crystal, symmetry, system, theory, remark, result
InGaS2, -, sheet, HSE06@PBE, doubtful, E_vac − E_VBM 6.71 eV
rhombohedral Bi3SbS3Te3, R3m, "+2% strain along [1-100], no Poisson relaxation", PBE+D3(BJ), -, avg. NN distance rNN 2.906 Å; shortest Bi–neighbor distance in the first coordination shell 2.755 Å; maximum distance from Bi to its first-shell neighbors 3.230 Å